C₇H₉CuMo₃N₅O₁₀ (space group P2₁/m, #11) by r2SCAN+rVV10 -> volume per atom 10.7 Å³ per atom
La-Mg-Ru compound LaMgRu (space group Cmce, #64) by r2SCAN meta-GGA -> volume per atom 24.1 Å³ per atom
AgMoSbO6 (space group P-31c) by r2SCAN meta-GGA -> volume per atom 13.2 Å³ per atom
Ag₂HF₃ (space group P-1, #2) by r2SCAN meta-GGA -> volume per atom 12.6 Å³ per atom
Sc-Mg-Pt-Ga compound ScMgPt₄Ga₂ (space group P4/mmm, #123) by r2SCAN meta-GGA -> volume per atom 15.6 Å³ per atom
Ta₅AlSi₂ (tantalum aluminum silicide) (space group I4/mcm, #140) by r2SCAN meta-GGA -> volume per atom 16.2 Å³ per atom
Ba5Rh3 (space group P63/mcm) by r2SCAN meta-GGA -> volume per atom 32.1 Å³ per atom
Li₂Sn(BO₃)₂ (space group P-3, #147) by r2SCAN+rVV10 -> volume per atom 10.3 Å³ per atom
CrTiS₄ (chromium titanium sulfide) (space group P2/m, #10) by r2SCAN+rVV10 -> volume per atom 18.9 Å³ per atom
Ti₂Nb₂GaC₃ (titanium niobium gallium carbide) (space group P6₃/mmc, #194) by r2SCAN meta-GGA -> volume per atom 12.4 Å³ per atom
KLiTcCl₆ (potassium lithium technetium chloride) (space group P-31c, #163) by r2SCAN+rVV10 -> volume per atom 26.2 Å³ per atom
Si₃As₄ (space group P-43m, #215) by r2SCAN meta-GGA -> volume per atom 21.6 Å³ per atom